Simulation summary

According to DFT-HSE06, the C interstitial near the SiO₂/4H-SiC(11-20) interface (0.9 Å into the amorphous SiO2 from interface 1, bonded to 1 C + 1 O at charge +2, bonded to 1 O at charge -2) (remark: one site in one model; the defect moves or rebonds away from this site; its depth differs with its charge) has a net spin moment, q = -1 of 1 Bohr magnetons, a minimum bond length at the C atom (C–O bond), charge state -1 of 1.176 Å, an IAO charge on the carbon atom (q = -1) of 0.43 e and a Hirshfeld spin population of the most spin-polarized atom, C, charge state -1 of 0.53 Bohr magnetons.
According to DFT-HSE06, Si-for-Mo substitution in a freestanding monolayer of MoSi₂N₄ (remark: the spin is unsure; may be a broken-symmetry spin state; such sites, shapes and spins missed their lab check) has a M_tot (spin only, q = +1) of 1 Bohr magnetons and a M_tot (spin only, q = 0) of 0.0 Bohr magnetons.